Simulation summary

formula & system & theory & remark & result \\
\hline
bare Si(001)-(2×1) surface with rebonded SB steps & reaction Si3H8(g) → SiH(SiH3)2* + H* (dissociative adsorption) at two neighbouring rebonded atoms at a step's foot (bare Si and bare Si), 4.73 nm² cell & RPBE//r²SCAN+rVV10 & not checked against measurements; other bonds change too; the steps were kept buckled, though a level form with spins is lower in some methods & adsorption energy before reaction, E(adsorbed) − E(separated) 0.11 eV \\
hydroxylated α-cristobalite SiO$_{2}$(101) with 4.9 single silanols per nm² & reaction Zn-O-H* + Hf(NMe2)4 → Zn-O-Hf(NMe2)3* + HNMe2 (next cycle's ligand exchange; following O-H* + ZnMe2 → O-ZnMe* + CH4 and then O-ZnMe* + H2O → O-Zn(OH)* + CH4; the grafted Zn is bonded to one O and one OH of the surface), 1.63 nm² cell & ωB97M-V//r²SCAN+rVV10 & not checked against measurements & adsorption energy before reaction, E(adsorbed) − E(separated) -2.14 eV; E(separated products) − E(separated reactants) -1.49 eV; E$_{rxn}$ with the gaseous product still adsorbed, relative to the separated reactants -2.85 eV; energy cost of desorbing the gaseous product from the surface 1.36 eV \\
Si$_{0.5}$Ge$_{0.5}$(100)-(2×1), with one Cl on each dimer atom & etch step (*Ge)(*Si)SiCl2 + Cl(g) → (*Si)SiCl3 + *Ge• (Cl• breaking the Si-Ge back bond, from the Si side; once the site has reacted with 1 Cl2), 1.22 nm² cell & HSE06-D3(BJ)//r²SCAN+rVV10 with a ωB97M-V cluster correction & not checked against measurements; includes the strain of a crowded layer; one random arrangement of the alloy; without the halogen atom's spin-orbit coupling & E$_{ads}$ of the reactant prior to reaction (more negative = stronger binding) -0.24 eV \\
clean m-HfO$_{2}$(001) & etch step *Hf + *OH + HF(g) → *Hf-F + H2O(g) (HF turning OH into H2O; once the site has reacted with 1 HF), 1.06 nm² cell & ωB97M-V//r²SCAN+rVV10 & not checked against measurements; the surface is metastable, as it has a lower form & E$_{ads}$ of the reactant prior to reaction (more negative = stronger binding) -0.79 eV; energy of reaction between the separated reactants and the separated products 1.08 eV; ΔE$_{rxn}$ (separated reactants → separated products, most favourable site found) -0.07 eV; energy change from the separated reactants to the products as adsorbed, desorption not included -0.82 eV \\